{"formula": "ordered NiGe0.25Si0.75", "sg": "R3", "case": "-1% biaxial strain in the (0001) plane", "xc": "AM05", "near-Fermi-level density of states (DOS, window half-width ≈ 0.2 eV) [states/eV per atom]": 0.374}
{"formula": "CoAgCu3", "sg": "I4mm", "case": "+0.8% biaxial strain in the (001) plane", "xc": "EAM (force field)", "energy difference ΔE with respect to the unstrained lattice [meV atom⁻¹]": 0.387, "mean in-plane stress (negative in compression) [GPa]": 0.572}
{"formula": "FeCo6Pt", "sg": "P4/mmm", "case": "+0.75% biaxial strain in the (110) plane", "xc": "GGA-PBEsol", "cell volume per atom [Å³ per atom]": 11}
{"formula": "Al2NP", "sg": "R3m", "case": "-0.75% biaxial strain in the (0001) plane", "xc": "revPBE", "lowest zone-center optical phonon frequency (negative if imaginary) [1/cm]": 151.3}
{"formula": "Rb2Mg5Sn3", "sg": "I4/mmm", "xc": "LDA", "remark": "doubtful", "near-Fermi-level density of states (DOS, window half-width ≈ 0.2 eV) [states/eV per atom]": 0.208}
{"formula": "TiNiTl", "sg": "P-62m", "xc": "GGA-PBEsol", "near-Fermi-level density of states (DOS, window half-width ≈ 0.2 eV) [states/eV per atom]": 0.684, "spin polarisation near the Fermi level [%]": 29.32, "largest local magnetic moment (spin contribution) [Bohr magnetons]": 0.243}
{"formula": "Sc3In2N5", "sg": "I4/mmm", "case": "+1.5% biaxial strain in the (110) plane", "xc": "GGA-PBE", "computed minimum vertical band gap [eV]": 0.355}
{"formula": "rock-salt LaAs", "sg": "Fm-3m", "case": "+1.5% uniaxial strain along [110], other dimensions held", "xc": "GGA-PBEsol", "⟨dNN⟩ [Å]": 3.055, "minimum first-shell coordination distance d_min of As [Å]": 3.055, "maximum first-shell As–neighbour separation r_max [Å]": 3.078}